We ran r2SCAN+D3(BJ) on Cd1 Cu2 S2 Sn1 Te2 (Fmm2) and found that its energy relative to the composition-weighted average of Cu₂CdSnTe₄ and Cu₂CdSnS₄ in their I-42m forms is 45.64 meV atom⁻¹.
We ran r2SCAN+D3(BJ) on Cd1 Cu2 S1 Sn1 Te3 (Cm) and found that its energy relative to the composition-weighted average of Cu₂CdSnTe₄ and Cu₂CdSnS₄ in their I-42m forms is 19.36 meV atom⁻¹.